TiPd5Sb (P4/mmm) by r²SCAN -> plasma frequency ω_p 2.29 eV, Fermi-surface rms average of v_F 3.31 ×10⁵ m/s, electrical resistivity times electron MFP 34.0 ×10⁻¹⁶ Ω m², ħω_p,min 1.82 eV, maximum plasma frequency 2.49 eV, ρλ along the most favorable axis 27.1 ×10⁻¹⁶ Ω m²
NaZn2(SO3)2(OH)·H2O (P-1) by r2SCAN+rVV10 -> pressure derivative of the band gap 7.4 meV/GPa, theoretical ∂E_g/∂(ln V) -0.36 eV, theoretical volume deformation potential of the minimum direct band gap -0.39 eV, B 47.7 GPa